{"compound": "O vacancy near an interface of the ZrO2/SiO2/Si(001) stack", "system": "1.7 Å on the a-SiO2 side of interface 3, the second one between SiO2 and ZrO2, site bonded to 2 Si atoms", "method": "HSE", "remark": "one site in one model; includes a wider rearrangement of the stack; not converged with the cell's size; this method missed its lab check; includes rebonding", "mass-weighted displacement ΔQ between the charge states (+2/0) [amu^½ Å]": 25.7}
{"compound": "rutile germanium dioxide", "space_group": "No. 136", "system": "Sb_{Ge}-V_{Ge} complex, charge -2, spin 1/2, about C1 symmetry, nucleus: O with 2 Ge at 1.77 to 1.78 Å, 2.94 Å from the atom with the most spin", "method": "PBEsol on HSE06 geometries", "isotropic ¹⁷O hyperfine coupling a [MHz]": -4.45, "axial ¹⁷O hyperfine coupling b (A∥ = a + 2b) [MHz]": -8.47, "net spin on the atom (in its Voronoi cell) [electrons]": 0.055}
{"compound": "4H-silicon carbide", "space_group": "No. 186", "system": "Mg_{Si}-C_{i} complex, at the k site of the Si sublattice, magnetization 0 μB (charge state +2) and 1 μB (charge state +1), metastable geometry in charge state +1", "method": "HISS", "remark": "the same atoms are lower as another defect", "mass-weighted displacement ΔQ between the charge states (+2/+1) [amu^½ Å]": 1.64, "largest displacement of an atom between the charge states (+2/+1) [Å]": 0.20}
{"compound": "C-doped InAlP2 (P4̅m2), 6.25% C_P, 1.4×10²¹ cm⁻³", "system": "chemically ordered alloy, periodic neutral impurities, r2SCAN lattice of the undoped host, spin-orbit coupling neglected", "method": "TASK on r²SCAN geometries", "remark": "not checked against measurements", "shift on doping of the lowest level into which the conduction band edge splits [eV]": 0.028, "spectral weight of the lowest level into which the conduction band edge splits [%]": 83, "shift on doping of the second-lowest level into which the conduction band edge splits [eV]": 0.517, "spectral weight of the second-lowest level into which the conduction band edge splits [%]": 7}
{"compound": "baddeleyite (zirconia)", "system": "Sc_{Zr}-V_{O} complex, charge +2, spin 1/2, on the O site with 3 Zr at a mean 2.09 Å, about C1 symmetry, nucleus: O with 2 Zr at 2.05 to 2.18 Å and 1 Sc at 2.11 Å, 2.51 Å from the atom with the most spin", "method": "HSE", "net p spin on the atom (in its PAW sphere) [electrons]": 0.103}
{"compound": "the transition state for diffusion of O into the Si-terminated PtSi(011) surface", "system": "axes b < a < c, 1.3 O atoms/nm², between its most stable site up to 2.37 Å deep and that 2.37 to 4.73 Å deep", "method": "rev-vdW-DF2", "vibrational frequency of O in the fixed host (lower of two modes across the path) [cm⁻¹]": 353, "vibrational frequency of O in the fixed host (higher of two modes across the path) [cm⁻¹]": 652}
{"compound": "nickel monosilicide", "space_group": "No. 62", "system": "random distribution of Ir on the Ni sublattice, Ni-site fraction 24%, overall site fraction 12.0/100", "method": "r²SCAN on PBEsol geometries", "density of states at the Fermi level [states/(eV atom)]": 0.24}
{"compound": "clean Ru(0001)", "system": "band of the rock of CH3 bonded to N (mixed with the antisymmetric N-C stretch of CH3 bonded to N; the 3rd highest in wavenumber of 4 such; one mode per cell) at the reacting site after the step Hf(NMe2)4 → Hf(NMe2)3* + NMe2*, 1.0 nm² supercell", "method": "GGA-PBEsol", "remark": "not checked against measurements; the product may have lower forms", "infrared intensity (per cell, field normal to the surface) [km/mol]": 0.0}
{"compound": "shorted metal-ferroelectric-metal structure of Pca2_1 Hf0.5Zr0.5O2(001) with N-terminated TiN(111) as top and bottom electrodes", "system": "8 cation planes thick, ordered alloy, rock-salt TiN strained to fit the film, abrupt single-domain model, polarization counted from cubic fluorite, with 1/2 O added and 1/2 H added for each outermost cation at its top interface, at the top electrode", "method": "PBEsol with a finer k-mesh on r²SCAN+rVV10 geometries", "remark": "the same calculation in r2SCAN+rVV10 missed its lab check; an electrode reconstructed; includes any change in the interface's bonding", "change in the electron barrier on polarization switching (pointing away from the electrode minus toward it) [eV]": 0.80}
{"compound": "Ni2Al3", "space_group": "No. 164", "system": "germanium impurity atoms dissolved, chemical potentials bounded by the elemental phases or spontaneous vacancy formation, competing compounds not considered", "method": "optB86b-vdW on r²SCAN geometries", "remark": "the same calculation in r2SCAN missed its lab check; this route is in doubt", "equilibrium activation energy of diffusion by Ni vacancies, from its most stable site (Ni-rich) [eV]": 7.01, "equilibrium activation energy of diffusion by Al vacancies, from its most stable site (Ni-rich) [eV]": 2.46, "equilibrium activation energy of diffusion by Ni vacancies, from its most stable site (Al-rich) [eV]": 2.89, "equilibrium activation energy of diffusion by Al vacancies, from its most stable site (Al-rich) [eV]": 3.49}
{"compound": "gaseous GaClBr2", "system": "name: dibromochlorogallium", "method": "binary-encounter-Bethe (BEB) theory on G0W0 levels//ωB97X-D3(BJ)", "remark": "not checked against measurements", "total electron-impact ionization cross section at 12 eV [Å²]": 0.270, "total electron-impact ionization cross section at 15 eV [Å²]": 2.47, "total electron-impact ionization cross section at 20 eV [Å²]": 6.10, "total electron-impact ionization cross section at 30 eV [Å²]": 10.4, "total electron-impact ionization cross section at 50 eV [Å²]": 13.5, "total electron-impact ionization cross section at 70 eV [Å²]": 13.9}
{"compound": "single Ge impurity in OSG (SiCOH) with a CH3/Si ratio of 1", "system": "charge q = +1, E_F − E_VBM = E_g/2, mean of the per-cell minimum-energy sites", "method": "r²SCAN", "remark": "not checked against measurements; the glass is a bond-switching model", "solution energy (against bulk Ge) [eV]": 3.54, "solution energy (against a free Ge atom) [eV]": -0.34}
{"compound": "ZrSiO4", "space_group": "I41/amd", "system": "interstitial Pt", "method": "HSE", "remark": "a lower state may be missing; spin-orbit coupling matters here, and is left out; less sure for a partly filled d or f shell; a charge may not be stable; the host's gap may be too narrow; this method missed its lab check", "transition level above valence band (+1/0) [eV]": 3.01, "transition level below conduction band (+1/0) [eV]": 3.44}
{"compound": "monolayer graphene in vacuum", "system": "one impact of a neutral 50 eV Ar atom, θ_i = 0° from the normal, aim point 0.1 Å off the center of the widest top-layer gap, impact parameter b = 1.32 Å (top C) and 1.36 Å (top C), T_slab = 0 K, depth = 0 at the topmost host atom, positive downward", "method": "r²SCAN molecular dynamics", "remark": "one trajectory, not a mean", "distance from the projectile to its nearest atom (at 0.8 fs) [Å]": 3.43, "distance from the projectile to its nearest atom (at 5 fs) [Å]": 2.85, "distance from the projectile to its nearest atom (at 9.3 fs) [Å]": 2.30, "distance from the projectile to its nearest atom (at 13.8 fs) [Å]": 1.87, "distance from the projectile to its nearest atom (at 16 fs) [Å]": 1.76, "distance from the projectile to its nearest atom (at 21.4 fs) [Å]": 1.73}
{"compound": "amorphous ternary oxide containing indium and zinc in a mole ratio of 1 to 1", "system": "O atom (neighbours Zn at 1.90 Å (which has 4 O), Zn at 1.98 Å (4 O), Zn at 2.00 Å (4 O), In at 2.13 Å (5 O)), quenched structure 7, no defects, broadening of 1 eV, energy axis shifted so the ZnO peak matches experiment", "method": "r²SCAN with a full core hole", "remark": "such values missed their lab check; a learned potential made the glass", "onset of the O K-edge absorption (where the cross-section reaches 0.25 Mb) [eV]": 532.30, "centroid of the O K-edge absorption (over 528 to 548 eV) [eV]": 538.70, "peak energy of the O K-edge absorption (1st of 3 peaks) [eV]": 535.2, "peak energy of the O K-edge absorption (2nd of 3 peaks) [eV]": 537.8, "peak energy of the O K-edge absorption (3rd of 3 peaks) [eV]": 542.4}
{"compound": "ruthenium monosilicide", "space_group": "No. 221", "system": "iodine hopping between interstitial positions, I_Si at rest (Si ejected), p(I2) = 1 bar, infinite dilution, compound formation suppressed", "method": "PBEsol + harmonic transition-state theory on rescaled r²SCAN geometries and vibrations", "remark": "not checked against measurements; the small cell strains the interstitial, raising its energy; the small cell strains the saddle, raising its energy; one saddle of the network is mostly a move of host atoms, with an assumed prefactor", "log10 of the permeability in atoms/(m s) (100 °C)": -164.1, "log10 of the permeability in atoms/(m s) (400 °C)": -83.2, "log10 of the permeability in atoms/(m s) (800 °C)": -45.7}
{"compound": "the reaction Co(CO)3(NO)(g) + Si2Cl6(g) + 4 H2(g) → CoSi2(s) + 3 CO(g) + 1/2 N2(g) + 6 HCl(g) + H2O(g)", "method": "r²SCAN+rVV10//rev-vdW-DF2", "remark": "this method missed its lab check, putting depositions too far uphill", "electronic reaction energy [eV]": 3.45, "reaction free energy with each gas at 1 bar (200 °C) [eV]": 0.29, "reaction free energy with each gas at 1 bar (300 °C) [eV]": -0.36, "reaction free energy with each gas at 1 bar (400 °C) [eV]": -1.00}
{"compound": "O vacancy in the vicinity of the a-In2O3/a-HfO2 interface", "system": "1.0 Å deep in the a-HfO2 layer measured from interface 1, bonded to 3 Hf and 1 In", "method": "HSE", "remark": "one site in one model; one charge is only metastable; not converged with the cell's size; this method missed its lab check; includes rebonding", "vertical level above valence band of amorphous In2O3 (charge 0 to +1) [eV]": 1.12, "relaxation energy after the vertical transition (charge 0 to +1) [eV]": 1.77, "mass-weighted displacement ΔQ between the charge states (+1/0) [amu^½ Å]": 17.9}
{"compound": "fluorinated anatase TiO2(101) surface holding 5.2 bridging and 5.2 terminal F per nm²", "system": "Cl atom (bonded to Hf; one of 4 alike) of intact adsorbed HfCl4, adsorbate coverage of 0.86 per nm²", "method": "PBEsol ΔSCF on r²SCAN+rVV10 geometries", "remark": "not checked against measurements", "core-level Cl 2p3/2 binding-energy shift (relative to Cl bonded to Hf in gaseous HfCl4) [eV]": -1.73}
{"compound": "single Cr adatom at an A step (with a square microfacet) of Pd(111)", "method": "GGA-PBEsol", "remark": "the same calculation in r2SCAN+rVV10 missed its lab check on metal adatoms", "adsorption energy at the step's foot, from the free atom (negative if bound) [eV]": -4.384}
{"compound": "F-covered monoclinic HfO2(-111), 18.3 F atoms/nm²", "system": "etch step *HfF4 + HF(g) → *HfF4-F + H (on 1 O) (HF splitting its H-F bond), one Hf at the site coordinated before the step to O at 1.96, 1.98 and 2.22 Å and F at 2.01, 2.05, 2.14 and 2.34 Å, 1.31 nm² simulation cell", "method": "rev-vdW-DF2//r²SCAN+rVV10", "remark": "not checked against measurements; the surface is metastable, as it has a lower form", "activation barrier (from the adsorbed state) [eV]": 1.30, "transition-state energy (relative to the separated reactants) [eV]": 0.68, "reverse barrier (from the adsorbed state) [eV]": 0.38}
{"compound": "the reaction Mo(CH2CHCHCH2)(CH2CHCCH2)* → Mo(CH2CHCHCH2)* + CH2CHCCH2* on Mo(110)", "method": "optB88-vdW//rev-vdW-DF2", "remark": "the same calculation in rev-vdW-DF2 missed its lab check", "activation barrier from the adsorbed reactant [eV]": 0.63}
{"compound": "gaseous CuF(hfac)", "system": "name: fluoro(hexafluoroacetylacetonato)copper", "method": "r²SCAN-D4//ωB97X-D3(BJ)", "remark": "not checked against measurements; a ground state's spin is unsure", "adiabatic ionization energy [eV]": 10.01}
{"compound": "gas-phase protolysis of Rh(hfac)(CO)2 by N2H4 to Rh(NH2NH)(CO)2 + H(hfac)", "system": "Hhfac: hexafluoroacetylacetone (enol), hfac: hexafluoroacetylacetonate", "method": "ωB97M-V//ωB97X-D3(BJ)", "remark": "this method missed its lab check on activation energies; DFT didn't confirm the whole path", "transition-state enthalpy at 298 K (relative to the separated reactants, singlet path, step 1 of 2) [kJ/mol]": 21.6}
{"compound": "trimethylsilane (3MS) adsorbed on clean nickel(111)", "system": "coverage 1.20 per nm², reacted: split into SiC3H9 (on Ni) and H (on Ni), 1 Si-H bond opened", "method": "r²SCAN+rVV10", "remark": "this method missed its lab check; other products may be lower", "reactive adsorption energy from the gas (negative if exothermic) [eV]": -1.64}
{"compound": "H interstitial in an amorphous In-Sn mixed oxide (In:Sn = 5:1 by moles of metal)", "system": "155-atom model no. 2, E_F = E_CBM, chemical potential from ½H2", "method": "HSE", "remark": "a learned potential made the glass; not checked against measurements", "formation energy at the most stable site (charge -1, counting only the hydride at -1) [eV]": 0.90}
{"compound": "HfZrO4", "space_group": "Pc", "system": "Y on Zr's site next to interstitial H, polar orthorhombic phase, Hf and Zr in alternate (001) planes, charge -1, spin 1/2, about C1 symmetry, nucleus: O with 2 Hf at 2.13 to 2.28 Å and 2 Zr at 2.14 to 2.21 Å, 2.21 Å from the atom with the most spin", "method": "PBEsol on HSE06 geometries", "remark": "this charge is never the stable one; the sign means little, as η is near 1", "quadrupole coupling eQVzz/h of ¹⁷O [MHz]": 1.11}
{"compound": "the first intermediate in the aqueous cleavage of the Si-Si bond of SiHF2-SiH3 (a cluster model of silicon) by HF2⁻ with NH4⁺", "system": "3 further explicit waters, etchant at 1 mol/L, its parts already together, associative path; at this point: adduct", "method": "B3LYP-D4/C-PCM", "Si-Si distance (bond to the leaving group) [Å]": 2.352}
{"compound": "reaction TiCpCl3* + H* → TiCpCl2* + HCl* on Si-terminated C54-TiSi2(111) precovered with 13.9 H per nm²", "system": "1.36 nm² surface supercell", "method": "harmonic transition-state theory on r²SCAN+rVV10//rev-vdW-DF2", "remark": "the same calculation in rev-vdW-DF2 missed its lab check on clean surfaces' barriers; the surface itself rearranges; may include a further rebuilding of the surface; may be too fast, as any rise to the separated fragments isn't counted", "log10 of the forward rate constant in s⁻¹ (200 °C, per site at unit coverages)": -3.3, "log10 of the forward rate constant in s⁻¹ (300 °C, per site at unit coverages)": -0.4, "log10 of the forward rate constant in s⁻¹ (400 °C, per site at unit coverages)": 1.6}
{"compound": "outward diffusion of carbon at the ferromagnetic Co(0001) surface", "system": "2.1 C nm⁻², initial state: lowest-energy site 2.15–4.3 Å deep, final state: lowest-energy site ≤ 2.15 Å deep", "method": "BEEF-vdW + harmonic transition-state theory on rescaled rev-vdW-DF2 geometries and vibrations", "remark": "the same calculation in rev-vdW-DF2 missed its lab check; a lower route may have been missed", "log10 of the rate constant in s⁻¹ (200 °C)": -5.7, "log10 of the rate constant in s⁻¹ (300 °C)": -2.4, "log10 of the rate constant in s⁻¹ (400 °C)": -0.1}
{"compound": "HfF4(100) carrying one additional HfF4 formula unit", "system": "ligand transfer F* + Hhfac → hfac* + HF, which hands hfac to the added Hf atom (originally bonded to 6 F), surface unit cell of 1.52 nm²", "method": "ωB97M-V//r²SCAN+rVV10", "remark": "not checked against measurements; the product has a lower form", "reaction energy (from the most strongly bound state found to the separated products) [eV]": 1.19}
{"compound": "reaction Si2H6* → SiH3SiH2* + H* on Si-terminated IrSi(011) (axes b < a < c) precovered with 2.5 CH2CHCH2 per nm²", "system": "1.57 nm² surface supercell", "method": "harmonic transition-state theory on r²SCAN+rVV10//rev-vdW-DF2", "remark": "the same calculation in rev-vdW-DF2 missed its lab check on clean surfaces' barriers; the saddle has no imaginary mode on a rigid slab; the saddle is mainly another motion than the bond's breaking", "log10 of the backward rate constant in s⁻¹ (300 °C, per site at unit coverages)": -9.1, "log10 of the reaction probability per collision from the gas (300 °C, if the layer doesn't block it)": -2.7}